Relaxed structures from a DFT study of randomly placed interstitial O atoms in CoAl (Pm-3m); 11.8 per 100 lattice sites, begun with parallel moments

They can include metastable forms, forms that only their symmetry keeps from distorting, and reference structures, such as a clean host or a free molecule. Many lattices were held, and may come from another functional. Learned potentials proposed many of the starting structures, and made any amorphous part.

A periodic cell (106 Al, 106 Co and 25 O atoms, net moment 4.3 μB), relaxed in PBEsol with the lattice free:
237
Lattice="-0.035 -11.6264 5.8312 2.8819 -5.8577 -11.7693 14.4962 2.9654 2.9457" pbc="T T T"
Co 2.921 -5.826 -11.454
Al 4.317 -7.344 -10.219
Al 10.147 -4.311 -10.155
O 5.746 -4.352 -9.125
Co 2.852 -8.761 -8.852
Co 11.684 -5.838 -8.865
Co 5.718 -8.811 -8.833
Co 5.786 -6.179 -8.782
Co 8.583 -5.856 -8.828
Co 2.922 -5.836 -8.801
Co 14.448 -3.213 -8.685
Co 2.826 -11.637 -8.632
Al 7.167 -10.294 -7.527
Al 4.23 -10.161 -7.451
Al 4.163 -13.11 -7.407
Al 7.255 -7.372 -7.354
Al 4.244 -7.327 -7.415
Al 13.138 -7.276 -7.426
Al 10.137 -7.221 -7.447
Al 4.36 -4.351 -7.431
Al 10.114 -4.395 -7.425
Al 13.021 -4.4 -7.352
Al 7.281 -4.349 -7.372
Al 15.949 -4.333 -7.262
Co 5.597 -11.664 -6.313
Co 8.904 -11.617 -6.274
Co 5.792 -5.858 -6.276
Co 11.59 -5.823 -6.198
Co 11.623 -8.719 -6.054
Co 5.754 -14.126 -5.956
Co 5.475 -8.71 -6.002
Co 8.942 -8.708 -5.989
Co 2.915 -5.829 -5.954
Co 2.879 -14.515 -5.864
Co 2.894 -11.615 -5.903
O 7.206 -9.424 -5.893
Co 2.882 -8.725 -5.921
Co 14.478 -8.705 -5.876
Co 8.659 -5.87 -5.924
Co 14.52 -5.793 -5.926
Co 2.923 -2.979 -5.893
Co 5.796 -3.021 -5.943
Co 8.706 -2.976 -5.906
Co 11.575 -2.979 -5.913
Co 14.512 -2.926 -5.938
O 5.88 -15.977 -5.613
O 12.615 -11.596 -4.621
O 8.1 -11.512 -4.576
Al 13.217 -7.186 -4.563
Al 4.287 -15.946 -4.495
Al 13.044 -13.33 -4.477
Al 10.183 -13.211 -4.534
O 5.724 -11.218 -4.509
Al 10.193 -10.05 -4.499
Al 4.376 -4.455 -4.516
Al 10.119 -4.495 -4.511
Al 13.072 -4.414 -4.52
Al 15.974 -4.367 -4.476
Al 10.155 -1.604 -4.524
Al 13.05 -1.496 -4.532
Al 16.008 -1.425 -4.484
Al 7.286 -15.942 -4.371
Al 7.239 -13.093 -4.434
Al 4.306 -12.98 -4.42
Al 4.251 -10.112 -4.402
Al 15.907 -10.125 -4.435
Al 4.309 -7.318 -4.413
Al 9.942 -7.342 -4.355
Al 15.953 -7.19 -4.428
O 11.548 -6.509 -4.432
O 5.728 -6.055 -4.418
Al 1.679 -4.39 -4.379
Al 7.246 -4.402 -4.432
Al 13.05 -9.863 -4.335
Al 7.234 -7.244 -4.327
Al 7.143 -10.024 -4.19
O 10.256 -11.644 -3.596
O 14.516 -13.021 -3.355
Co 14.508 -2.977 -3.327
O 12.949 -8.316 -3.128
Co 11.574 -3.282 -3.099
Co 11.583 -14.557 -2.958
Co 2.905 -14.516 -2.974
Co 8.674 -14.492 -2.964
Co 2.906 -8.715 -2.993
Co 14.567 -5.818 -3.021
Co 8.968 -3.045 -2.959
O 7.156 -2.525 -2.978
Co 5.752 -14.151 -2.897
Co 2.913 -11.601 -2.934
Co 14.802 -8.641 -2.879
Co 2.922 -5.832 -2.945
Co 8.648 -5.792 -2.913
Co 5.417 -3.146 -2.896
Co 2.888 -2.96 -2.944
Co 14.556 -11.225 -2.762
Co 5.78 -8.651 -2.81
Co 8.624 -8.724 -2.829
Co 14.515 -0.288 -2.778
Co 8.533 -11.604 -2.705
Co 11.911 -11.528 -2.72
Co 11.188 -8.771 -2.705
Co 11.448 -5.859 -2.656
Co 5.745 -11.598 -2.641
Co 5.8 -5.774 -2.563
O 11.69 -1.503 -2.525
O 14.433 -1.958 -1.772
Al 1.581 -13.09 -1.587
Al 1.458 -7.32 -1.648
Al 16.076 -4.319 -1.616
Al 1.451 -1.475 -1.556
Al 13.043 -13.153 -1.464
Al 10.158 -13.098 -1.484
Al 15.937 -13.01 -1.462
Al 1.462 -10.194 -1.548
Al 4.32 -10.14 -1.481
Al 13.022 -7.273 -1.495
Al 16.015 -7.199 -1.492
Al 12.935 -4.429 -1.545
Al 1.528 -4.322 -1.515
Al 4.25 -1.557 -1.464
Al 4.277 -13.085 -1.42
Al 7.239 -13.117 -1.42
Al 7.193 -10.089 -1.374
Al 16.025 -10.069 -1.404
Al 7.238 -7.268 -1.37
Al 4.352 -7.25 -1.446
Al 7.267 -4.364 -1.378
Al 10.113 -4.385 -1.377
Al 7.168 -1.51 -1.402
Al 10.144 -1.55 -1.436
Al 10.066 -10.22 -1.334
Al 13.075 -10.072 -1.335
Al 9.991 -7.252 -1.348
Al 4.262 -4.42 -1.33
Al 12.868 -1.294 -1.179
O 14.521 -4.228 -0.666
Co 2.877 -8.688 -0.373
Co 5.744 -11.591 -0.189
Co 14.509 -11.658 -0.094
Co 8.593 -11.645 -0.051
Co 11.662 -11.637 -0.061
Co 14.515 -8.611 -0.06
Co 14.483 -6.032 -0.069
Co 2.888 -11.63 -0.047
Co 11.561 -8.655 -0.001
Co 2.881 -5.938 -0.014
Co 11.57 -5.843 -0.005
O 0.487 -4.372 0.012
Co 2.871 -2.909 0.005
Co 5.771 -2.92 0.015
Co 8.696 -2.875 0.003
Co 2.801 -0.334 -0.041
Co 9.065 -0.004 -0.043
Co 5.735 -8.719 0.063
Co 8.631 -8.733 0.092
Co 5.803 -5.824 0.06
Co 8.668 -5.801 0.06
Co 11.626 -2.938 0.06
Co 5.414 -0.125 0.052
Co 11.626 0.162 0.062
Co 14.513 0.157 0.063
Co 14.492 -2.555 0.156
O 7.243 0.299 0.257
Al 7.306 -13.172 1.313
Al 13.043 -10.044 1.328
Al 1.472 -13.104 1.423
Al 4.2 -13.138 1.43
Al 1.418 -10.177 1.413
Al 10.165 -10.033 1.391
Al 1.45 -7.337 1.417
Al 13.01 -7.232 1.439
Al 12.987 -4.455 1.377
Al 4.26 -4.44 1.41
Al 7.202 -4.311 1.395
Al 10.213 -4.336 1.378
Al 7.249 -1.356 1.429
Al 10.276 -1.38 1.434
Al 4.282 -10.166 1.498
Al 7.117 -10.233 1.459
O 2.794 -8.912 1.464
Al 7.204 -7.281 1.487
Al 4.369 -7.239 1.492
Al 10.129 -7.236 1.469
Al 1.511 -4.366 1.543
Al 4.261 -1.547 1.471
Al 13.029 -1.303 1.505
Al 10.172 1.484 1.492
Al 13.027 1.492 1.46
O 5.782 -12.222 1.6
O 10.134 -11.631 2.211
O 14.569 -10.231 2.328
Co 14.464 -3.159 2.571
Co 14.507 -5.768 2.827
Co 8.735 -5.401 2.845
Co 11.666 -2.866 2.802
Co 9.081 -2.829 2.808
Co 11.899 -11.344 2.854
Co 11.635 -8.691 2.866
Co 14.529 -8.425 2.898
O 8.767 -7.275 2.896
Co 2.797 -5.883 2.867
Co 5.85 -5.76 2.867
Co 11.562 -5.795 2.853
Co 5.434 -2.983 2.861
O 7.247 -2.622 2.882
Co 2.843 -11.6 2.963
Co 8.55 -9.134 2.969
Co 5.746 -8.732 2.958
Co 11.66 0.066 2.97
Co 14.477 0.384 2.993
Co 8.463 -11.659 3.063
Co 5.61 -11.52 3.336
Co 2.844 -8.64 3.301
Al 7.303 -4.194 4.237
Al 7.303 -7.314 4.309
Al 10.161 -7.271 4.306
Al 4.423 -7.172 4.325
Al 13.008 -7.179 4.312
Al 12.998 -4.504 4.316
Al 10.252 -4.215 4.329
O 13.825 -2.91 4.326
Al 1.326 -10.203 4.388
Al 10.209 -10.13 4.364
Al 13.071 -10.085 4.397
Al 13.002 -1.277 4.416
Al 7.127 -10.199 4.54
Al 4.202 -10.095 4.535
Co 8.734 -5.691 5.51
Co 14.507 -8.641 5.556
Co 11.55 -8.668 5.706
Co 11.561 -5.734 5.69
Co 8.72 -8.706 5.82
Co 5.773 -8.59 5.85
Co 14.485 -5.726 5.842
Al 12.994 -6.924 7.224
O 13.833 -8.504 7.339

A periodic cell (106 Al, 106 Co and 25 O atoms, net moment 9.4 μB), relaxed in PBEsol with the lattice free:
237
Lattice="-2.9176 5.8086 -11.6312 2.9232 -11.6709 -5.8439 -14.5979 -2.9123 -0.0016" pbc="T T T"
Al -4.446 -4.47 -16.053
Al -7.248 -7.356 -16.042
Al -4.45 -7.401 -16.033
Al -13.076 -7.212 -16.005
Al -10.244 -7.159 -15.991
Al -1.491 -4.266 -16.047
O -1.289 -5.845 -15.262
Co -8.69 -5.83 -14.894
Co -8.76 -2.96 -14.883
Co -3.17 -5.888 -14.672
Co -11.8 -2.904 -14.667
Co -5.849 -5.889 -14.568
Co -14.616 -5.698 -14.647
Co -11.736 -5.718 -14.605
Co -5.795 -2.995 -14.631
Co -2.976 -2.985 -14.551
Co -8.626 -8.623 -14.484
Co -14.215 -8.616 -14.351
Co -11.682 -8.254 -14.316
Al -10.421 -4.319 -13.273
Al -10.166 -10.057 -13.19
Al -1.504 -7.608 -13.153
Al -1.406 -4.125 -13.223
O -7.936 -3.015 -13.161
Al -10.231 -1.384 -13.214
Al -1.588 -1.446 -13.173
Al -7.18 -7.36 -13.07
Al -4.403 -7.346 -13.12
O -8.908 -5.332 -13.075
Al -4.405 -4.388 -13.079
Al -13.205 -4.296 -13.139
O -14.783 -3.109 -13.138
Al -15.991 -1.571 -13.073
Al -4.389 -1.514 -13.089
Al -13.131 -1.425 -13.14
Al -7.229 -1.369 -13.056
Al -4.408 1.324 -13.057
Al -13.146 -10.169 -13.011
Al -10.057 -7.098 -13.033
Al -13.174 -7.021 -13.039
O -1.942 -5.856 -12.985
Al -7.154 -4.608 -13.049
Al -7.269 1.328 -13.045
O -10.122 -2.913 -12.162
Co -0.361 -5.877 -11.903
Co -14.892 2.822 -11.841
Co -2.876 2.775 -11.82
Co -11.61 -11.295 -11.722
Co 0.013 -8.775 -11.653
Co -5.782 -8.73 -11.654
Co -11.424 -8.642 -11.679
Co -14.635 -5.701 -11.67
Co -2.926 -2.907 -11.69
Co -14.584 -0.05 -11.664
Co -11.646 -0.031 -11.69
Co -8.779 -0.033 -11.663
Co -11.432 2.828 -11.681
Co -2.933 -8.798 -11.637
Co -8.725 -8.694 -11.633
Co -5.794 -5.86 -11.592
Co -11.692 -5.727 -11.627
Co -11.944 -2.862 -11.619
Co -5.787 -0.046 -11.628
Co -2.929 -0.005 -11.622
Co -8.752 2.803 -11.636
Co -5.872 2.773 -11.597
Co -5.729 -2.944 -11.515
Co -2.985 -5.857 -11.442
Co -8.456 -2.937 -11.293
Co -14.545 -2.808 -11.312
Co -8.732 -5.795 -11.247
O -13.292 -8.717 -11.078
O -13.196 2.912 -11.003
O -2.863 3.979 -10.368
Al -4.257 -10.307 -10.288
O -1.494 -2.903 -10.285
Al -1.438 -7.384 -10.211
Al -10.231 -7.284 -10.158
Al -7.269 -7.301 -10.202
Al -4.346 -7.339 -10.221
Al -12.968 -7.146 -10.232
Al -4.316 -4.364 -10.169
Al -13.092 -4.289 -10.153
Al -7.146 -1.494 -10.173
Al -4.303 -1.455 -10.201
Al -16.057 -1.391 -10.153
Al -10.224 -1.432 -10.187
Al -12.962 1.289 -10.242
Al -10.207 1.437 -10.162
Al -7.324 1.41 -10.181
Al -4.325 1.446 -10.198
Al -4.632 4.259 -10.223
Al -13.129 -10.282 -10.131
Al -10.211 -10.117 -10.123
Al -7.334 -10.03 -10.104
Al -1.451 -4.691 -10.13
Al -10.269 -4.294 -10.142
Al -13.102 -1.406 -10.115
Al -1.479 -1.123 -10.129
Al -7.143 -4.422 -10.037
Al -15.763 1.536 -10.03
O -5.728 -10.312 -9.159
O 0.128 -4.419 -9.22
O -7.3 -0.096 -8.979
O -14.225 1.619 -8.943
O -0.738 -10.327 -8.82
Co -11.697 -11.649 -8.664
Co -8.885 -11.637 -8.701
Co -11.631 -8.75 -8.695
Co -8.744 -8.694 -8.696
Co 0.019 -8.598 -8.667
Co -2.894 -8.478 -8.703
Co -5.85 -8.437 -8.662
Co -5.459 -5.85 -8.737
Co -2.856 -5.892 -8.703
Co -11.707 -5.778 -8.737
Co -9.124 -5.837 -8.698
Co -14.549 -5.513 -8.748
Co -14.583 -2.861 -8.651
Co -11.667 -2.866 -8.742
Co -5.689 -2.898 -8.672
Co -2.856 -2.921 -8.725
Co -8.823 -2.847 -8.665
Co -11.677 -0.01 -8.672
Co -5.452 -0.015 -8.702
Co -2.885 0.047 -8.705
Co -8.74 2.847 -8.703
Co -5.856 2.828 -8.729
O -3.306 -10.338 -8.65
Co -14.602 -0.234 -8.627
Co -9.111 0.023 -8.596
Co -2.82 2.908 -8.589
Co -0.01 -6.15 -8.532
O -7.294 -5.559 -8.441
Al -10.298 -13.12 -7.354
Al -13.091 -7.292 -7.383
Al -7.191 -1.405 -7.395
Al -1.645 -10.359 -7.257
Al 1.488 -10.38 -7.312
Al -13.066 -10.23 -7.282
Al -10.212 -10.151 -7.296
Al -7.35 -10.209 -7.276
Al -10.309 -7.313 -7.282
Al -7.33 -7.175 -7.264
Al -4.218 -4.404 -7.317
Al -1.492 -4.42 -7.309
Al -13.073 -4.314 -7.33
Al -10.342 -4.328 -7.28
Al -7.302 -4.121 -7.265
Al -13.131 -1.478 -7.252
Al -4.234 -1.466 -7.289
Al -1.477 -1.403 -7.312
Al -4.308 1.415 -7.259
Al -4.514 -10.241 -7.25
Al -4.295 -7.303 -7.218
Al -1.458 -7.34 -7.159
Al -10.347 -1.45 -7.243
Al -1.443 1.431 -7.185
Al -10.259 1.516 -7.196
Al -7.266 1.461 -7.243
Co 0.059 -2.909 -6.234
O -7.286 -5.565 -6.097
Co -0.101 -11.802 -5.957
Co -0.039 -9.169 -5.976
Co 0.013 -5.557 -5.952
Co -2.951 -11.775 -5.859
Co -5.85 -11.728 -5.916
Co -8.799 -11.649 -5.882
Co -11.665 -11.438 -5.858
Co -2.925 -8.823 -5.866
Co -11.732 -8.734 -5.899
Co -8.753 -8.685 -5.899
Co -5.874 -8.701 -5.906
Co -11.757 -5.831 -5.858
Co -14.567 -3.216 -5.859
Co -5.445 -2.968 -5.918
Co -2.851 -2.95 -5.925
Co -9.134 -2.88 -5.868
Co -8.45 -0.138 -5.902
Co -5.448 -5.851 -5.777
Co -2.842 -5.851 -5.807
Co -9.14 -5.839 -5.82
Co -11.776 -2.902 -5.82
Co -5.769 -0.118 -5.848
Co -2.853 -0.067 -5.814
Co -11.988 0.088 -5.828
O -0.146 -7.369 -5.502
O -7.296 -3.217 -5.543
O -11.648 -13.312 -5.442
O -14.687 -1.407 -5.389
O -10.172 0.092 -5.2
Al -4.383 1.382 -4.613
Al -10.187 -10.15 -4.483
Al -7.338 -10.176 -4.499
Al -4.342 -10.245 -4.495
Al -13.193 -7.251 -4.458
Al -10.274 -7.292 -4.46
Al -7.344 -7.356 -4.38
Al -4.299 -7.348 -4.4
Al 1.392 -7.269 -4.419
Al -7.294 -4.642 -4.361
Al -13.135 -4.411 -4.377
Al -10.358 -4.4 -4.368
Al -4.23 -4.436 -4.362
O -0.424 -3.022 -4.44
Al -7.254 -1.649 -4.404
Al -4.249 -1.595 -4.447
Al -1.457 -1.5 -4.38
Al -1.535 -7.34 -4.291
Al -1.509 -4.5 -4.342
Al -13.177 -1.48 -4.295
Al -10.379 -1.523 -4.325
Al -1.546 1.41 -4.259
Co -11.708 -8.715 -3.339
O -7.317 -3.2 -3.182
Co -11.718 -5.932 -2.996
Co -8.84 -5.88 -2.989
Co -5.765 -5.907 -2.983
Co -2.904 -5.902 -2.902
Co -0.038 -5.817 -2.905
Co -14.619 -3.031 -2.894
Co -5.465 -3.039 -2.899
Co -11.77 -2.942 -2.931
Co -5.737 -0.508 -2.945
Co -2.909 -0.385 -2.931
Co -2.889 -3.063 -2.848
Co -9.145 -2.968 -2.832
Co -8.781 -0.451 -2.782
Co 0.041 -3.101 -2.65
Al -13.047 -4.54 -1.605
Al -10.293 -4.478 -1.491
Al -7.261 -4.423 -1.529
Al -1.558 -1.634 -1.49
Al -7.25 -1.557 -1.413
Al -4.356 -1.62 -1.373
Al -10.386 -1.474 -1.426
Co 0.047 -0.47 -0.322

A periodic cell (106 Al, 106 Co and 25 O atoms, net moment 12.7 μB), relaxed in PBEsol with the lattice free:
237
Lattice="-0.0223 -5.8255 11.6319 -8.7513 8.7909 5.859 -11.6288 -8.7698 -2.9014" pbc="T T T"
Co -11.692 -8.705 -2.827
Al -10.248 -7.344 -1.417
Al -13.072 -7.236 -1.387
Al -7.274 -4.629 -1.201
Co -11.67 -8.711 0.048
Co -8.793 -6.076 0.037
Co -11.647 -5.829 0.036
Co -14.525 -5.79 0.071
Co -5.743 -2.851 0.387
O -8.734 -3.422 1.225
Al -10.215 -7.348 1.491
Al -13.061 -7.229 1.531
Al -10.189 -4.547 1.468
Al -4.42 -4.451 1.546
Al -13.093 -4.373 1.476
Al -15.91 -4.326 1.481
O -11.099 -2.943 1.476
Al -13.136 -1.476 1.534
Al -1.44 -1.398 1.528
Al -4.39 1.546 1.544
Al -7.251 -4.478 1.567
Al -7.222 -1.382 1.593
Al -4.366 -1.385 1.553
Al -10.175 -1.338 1.618
O -2.9 -1.436 2.747
Co -8.804 -8.79 2.928
Co -11.666 -8.743 2.918
Co -8.768 -5.916 2.941
Co -5.872 -5.915 2.949
Co -14.523 -5.785 2.923
Co -11.652 -5.848 2.931
Co -14.49 -2.899 2.929
Co -17.461 -2.813 2.881
Co -17.511 0.029 2.917
Co -8.599 2.621 2.896
Co -2.935 -3.275 2.995
Co -5.799 -2.943 2.969
Co -14.592 0.018 2.953
Co -11.652 -0.003 3.017
Co -8.673 0.003 2.972
Co -5.759 0.051 3.001
Co -2.921 0.414 3.012
Co -5.808 2.965 2.984
Co -8.707 -2.929 3.133
Co -11.658 -2.892 3.253
Al -10.253 -7.351 4.334
Al -7.315 -7.338 4.327
Al -15.951 -4.268 4.317
Al -4.338 -1.461 4.316
Al -16.016 -1.404 4.325
Al -7.236 4.557 4.337
Al -13.114 -10.198 4.367
Al -10.328 -10.169 4.446
Al -13.102 -7.299 4.353
Al -10.169 -4.462 4.354
Al -4.403 -4.477 4.384
Al -13.107 -4.424 4.35
Al -7.245 -4.408 4.364
Al -7.268 -1.512 4.372
Al -18.984 -1.359 4.391
Al -13.15 -1.394 4.363
Al -10.125 -1.409 4.417
Al -1.427 -1.377 4.354
Al -16.088 1.412 4.408
Al -13.148 1.445 4.416
Al -10.146 1.393 4.366
Al -7.178 1.439 4.405
Al -4.382 1.572 4.455
Al -13.198 4.483 4.49
Al -10.423 4.574 4.588
O -10.162 2.949 5.373
Co -8.758 -5.922 5.548
Co -17.511 -2.81 5.527
Co -14.512 -2.898 5.706
Co -2.872 -2.617 5.709
Co -11.75 -11.688 5.847
Co -14.501 -8.77 5.793
Co -11.743 -8.768 5.801
Co -8.844 -8.701 5.822
Co -11.639 -5.903 5.783
Co -5.831 -5.897 5.778
Co -14.557 -5.788 5.751
Co -11.6 -3.245 5.776
Co -5.772 -2.962 5.779
Co -8.745 -2.935 5.789
Co -0.056 -2.871 5.796
Co -5.798 -0.349 5.76
Co -17.542 -0.025 5.835
Co -2.905 0.035 5.79
Co -14.627 0.053 5.767
Co -8.622 0.073 5.793
Co -5.831 3.334 5.777
Co -11.647 0.273 5.879
Co -14.627 2.875 5.942
Co -8.372 2.927 5.948
Co -11.974 2.954 5.905
Co -11.743 5.858 6.009
Co -8.841 6.012 5.958
O -5.692 1.485 6.132
O -2.965 -4.396 6.184
O -11.599 -1.589 6.619
Al -7.196 -4.387 7.081
Al -13.326 -1.31 7.128
Al -10.336 -10.232 7.237
Al -10.344 -7.369 7.219
Al -13.17 -7.29 7.215
Al -4.274 -7.234 7.246
Al -16.108 -6.948 7.195
Al -13.11 -4.482 7.156
Al -10.127 -4.522 7.236
Al -15.951 -4.317 7.217
Al -7.265 -1.537 7.215
Al -16.056 -1.378 7.176
Al -9.91 -1.215 7.197
Al -7.361 4.586 7.24
Al -13.141 -10.268 7.277
Al -7.43 -7.209 7.325
Al -4.408 -4.457 7.302
Al -1.473 -4.332 7.292
Al -4.317 -1.521 7.267
Al -18.987 -1.397 7.322
Al -16.125 1.458 7.307
Al -13.179 1.514 7.321
Al -4.208 1.498 7.25
Al -10.096 1.56 7.297
O -17.133 -2.878 7.357
Al -7.181 1.461 7.353
Al -10.164 4.426 7.361
O -8.548 -5.615 7.459
Co -11.584 -2.653 8.228
Co -5.751 -8.576 8.427
Co -14.359 -2.941 8.374
Co -8.932 -8.731 8.485
Co -14.646 0.061 8.473
O -5.609 1.471 8.53
Co -11.743 -6.019 8.63
Co -8.997 -2.809 8.582
Co -9.102 -11.805 8.686
Co -11.748 -11.696 8.746
Co -14.58 -8.791 8.722
Co -11.807 -8.812 8.663
Co -17.469 -5.788 8.723
Co -14.579 -5.829 8.674
O -7.337 -3.691 8.74
Co -5.569 -3.006 8.724
Co -8.599 0.089 8.709
Co -11.675 0.176 8.681
Co -11.642 2.918 8.733
Co -8.657 2.977 8.724
Co -5.893 3.374 8.665
Co -5.662 -5.909 8.786
Co -2.948 -5.833 8.824
Co -2.894 -2.896 8.753
Co -5.929 -0.401 8.784
Co -8.759 5.935 8.791
Co -17.826 -2.898 9.1
Co -8.787 -6.186 9.285
O -11.592 -4.197 9.306
O -15.959 -2.868 9.442
Al -12.978 -1.401 9.925
Al -10.164 -1.304 9.893
Al -10.387 -10.284 10.138
Al -10.532 -7.358 10.077
Al -15.948 -7.285 10.147
Al -13.234 -7.33 10.129
O -4.349 0.027 10.13
Al -10.129 1.471 10.066
Al -13.19 -10.241 10.169
O -6.201 -9.023 10.197
Al -6.975 -7.256 10.247
Al -4.333 -4.438 10.24
O -13.766 -2.984 10.215
Al -4.333 -1.766 10.235
Al -7.336 -1.6 10.197
O -14.596 -0.574 10.242
Al -13.139 1.471 10.154
Al -10.153 4.4 10.166
Al -7.325 4.493 10.226
O -8.767 -9.465 10.264
Al -4.293 -7.22 10.315
Al -13.087 -4.601 10.28
Al -15.996 -4.474 10.266
Al -19.08 -4.398 10.32
Al -10.059 -4.34 10.291
Al -1.589 -4.296 10.278
Al -7.351 1.506 10.281
Al -7.253 -4.478 10.377
Al -16.247 -1.349 10.359
Co -11.825 -8.775 11.39
Co -8.784 -8.006 11.433
O -19.024 -5.975 11.355
Co -11.582 2.63 11.495
Co -5.767 -2.988 11.647
Co -8.835 -0.428 11.644
Co -5.825 -0.043 11.616
Co -11.542 0.124 11.577
Co -8.797 3.17 11.578
Co -14.545 -8.765 11.666
Co -11.723 -6.11 11.71
Co -17.172 -5.853 11.71
Co -14.557 -5.888 11.699
Co -5.741 -5.815 11.742
Co -8.639 -2.975 11.712
Co -2.941 -2.928 11.723
O -12.553 -1.486 11.672
Co -8.768 -5.736 11.824
Co -2.964 -5.699 11.814
O -11.864 -4.128 11.773
Co -17.688 -2.929 11.768
Co -10.933 -2.421 11.76
Co -14.704 0.233 11.949
Co -14.702 -2.979 11.959
O -8.638 1.385 12.274
Al -7.136 -1.579 13
Al -19.103 -4.367 13.147
Al -7.195 -4.405 13.133
Al -4.341 -1.486 13.119
Al -16.179 -1.394 13.059
Al -7.04 1.396 13.082
Al -10.284 1.531 13.128
Al -15.97 -7.295 13.159
Al -16.093 -4.377 13.177
Al -13.101 -4.443 13.183
Al -10.236 -4.355 13.165
Al -13.06 -1.406 13.366
Al -10.053 -1.353 13.52
Co -5.542 -0.021 14.547
Co -14.333 -2.975 14.571
O -16.093 -2.308 14.628
O -7.4 0.422 14.635
Co -11.706 -2.931 14.659
Co -11.749 0.127 14.702
Co -9.208 3.023 14.79
Co -9.266 0.438 14.917
O -8.929 -1.436 15.163
Al -7.375 1.615 16.113
Al -10.435 1.656 16.34
